Simulation summary

ωB97M-V//r2SCAN+rVV10 predicts that the reaction N-H* + Hf(NMe2)4 → N-Hf(NMe2)3* + HNMe2 (Hf(NMe2)4 = tetrakis(dimethylamido)hafnium) at a full inhibitor layer of butyltrihydroxysilane (bound by Si(nBu)(OH)3 + NH2* → SiC4H11O3* + NH3; 3.4 per nm²) on amorphous Si3N4 with surface densities of 4.3 NH2 and 4.3 NH per nm² (1.16 nm² of surface per supercell) (remark: not checked against measurements; from a constrained structure, not a true saddle; its edge-sharing tetrahedra may be unusually reactive; one patch of a glass that a learned potential made; the slab has a lower form) has a transition-state energy (relative to the separated reactants) of 5.69 eV, an activation barrier (from the adsorbed state) of 6.62 eV and a shift of the transition-state energy by the inhibitor (inhibited less uninhibited surface, each at its best site) of 6.68 eV.